First-principles data

- ordered Sc<sub>0.5</sub>Ga<sub>0.5</sub>N (Pna2<sub>1</sub>): HSE06 hybrid DFT calculated bandgap energy 4.6 eV
- Ag<sub>2</sub>LiP<sub>2</sub>Pr (P-3m1): Boltzmann equation in r²SCAN+rVV10 (remark: without scattering by electrons) r2SCAN Boltzmann-transport lattice thermal conductivity anisotropy (highest/lowest direction) at room temperature 1.45, worst-direction phonon thermal conductivity k<sub>ph</sub> at room temperature (Boltzmann transport, r2SCAN) 1.11 W/(m·K), mean phonon thermal conductivity κ<sub>ph</sub> at room temperature calculated using r2SCAN with van der Waals corrections 1.45 W/(m·K)
- BiMgPd (F-43m), (110) surface plane: RPBE ΔE_H (RPBE) 0.00 eV
- Tc2Al (I4/mmm): phonons alone in r²SCAN, at 300 K r2SCAN electron mean free path at room temperature, including any spin-orbit correction 9.7 nm, intrinsic (phonon-limited) resistivity ρ at room temperature 14.26 uOhm cm
- N<sub>4</sub>ScTi<sub>3</sub> (Cmmm): Meep, on r²SCAN photomask dense-line image contrast 98.0 %, mask ΔBF between two pitches 5.5 nm
- GdI<sub>6</sub>K<sub>2</sub>Tl (R3): r²SCAN+rVV10, with HSE06's ε∞ maximum phonon frequency ω<sub>max</sub> at Γ (with NAC) 154 cm^-1
- CuGaSe<sub>4</sub>Si (I-4): r²SCAN with independent particles and HSE06's gap, where absorption reaches 1 per μm photon energy at α = 1 × 10⁴ cm⁻¹ 2.67 eV
- Pt6Cd2B (Fm-3m): r2SCAN meta-GGA ρ<sub>calc</sub> 16.98 g cm⁻³, ΔE vs. competing phases -66 meV per atom, cohesive energy (E<sub>coh</sub>) 5.11 eV/atom, electronic DOS g(E<sub>F</sub>) 0.52 per eV per atom
- Ge<sub>2</sub>LaZn (P2<sub>1</sub>/m), (111) surface plane: r2SCAN meta-GGA surface energy 0.7 J/m²
- CuAu-ordered GaAlAs2 (P-4m2), temperature: 100: HSE06 hybrid DFT c-axis lattice thermal conductivity at 100 K from the Boltzmann transport equation with HSE06 176.31 W/(m·K)
- alpha-antimony telluride, gap: own, wavelength: 365, period: 100, width: 30, height: 150: Meep, on r²SCAN+D4 extinction ratio of the wire-grid polariser at a wavelength of 365 nm 28.6 dB, wire-grid polarizer transmittance at 365 nm 79 %
- CaBi2Ta2O9 (Cmc21): HSE06 hybrid DFT calculated bandgap energy 4.3 eV